{"compound": "Sc in place of Zr at the 180° domain wall on (010) in polar orthorhombic (Pca21) ZrO2", "system": "with the tetragonal pattern reversed and the polar layers in register, which is locally Pbca, charge -1, defect at (0, 0, 0) of the non-polar parent's cell, one defect per 54 Å² of wall, wall moving with oxygen crossing the cation plane", "method": "r²SCAN+rVV10", "remark": "not checked against measurements", "domain-wall motion barrier without the defect, for the same wall area [eV]": 0.656}
{"compound": "Na in place of Zn at the 180° domain wall on (21-30) in wurtzite ZnO", "system": "an IDB* with a kink every 2½ cells, whose step moves those kinks, charge -1, one defect per 89 Å² of wall", "method": "PBEsol on r²SCAN+rVV10 geometries", "remark": "not checked against measurements", "domain-wall motion barrier without the defect, for the same wall area [eV]": 0.482}
{"compound": "Y-for-Zn substitution at the (21-30) 180° domain wall of wurtzite-structure ZnO", "system": "an IDB* with a kink every 2½ cells, whose step moves those kinks, charge +1, one defect per 89 Å² of wall", "method": "HSE06 on r²SCAN+rVV10 geometries", "remark": "not checked against measurements", "domain-wall motion barrier without the defect, for the same wall area [eV]": 0.486}
{"compound": "Gd substituting for Hf paired with an O vacancy at the 180° domain wall on (100) in polar orthorhombic (Pca2₁) HfO2", "system": "with the tetragonal pattern reversed and the polar layers in register, charge +1, defect at (0, 0, 0) and (0.25, -0.25, 0.25) of the non-polar parent's cell, 3-fold O site, one defect per 51 Å² of wall, wall moving with oxygen crossing the cation plane", "method": "r²SCAN on r²SCAN+rVV10 geometries", "remark": "not checked against measurements", "domain-wall motion barrier without the defect, for the same wall area [eV]": 0.090}
{"compound": "La impurity replacing Hf at the 180° DW on (010) in the polar o-phase (Pca2_1) of HfO2", "system": "with the tetragonal pattern reversed and the polar layers in register, which is locally Pbca, at -2% biaxial strain across the polar axis, charge -1, defect at (0, 0, 0) of the non-polar parent's cell, one defect per 52 Å² of wall, wall moving with oxygen crossing the cation plane", "method": "r²SCAN on r²SCAN+rVV10 geometries", "remark": "not checked against measurements", "domain-wall motion barrier without the defect, for the same wall area [eV]": 0.758}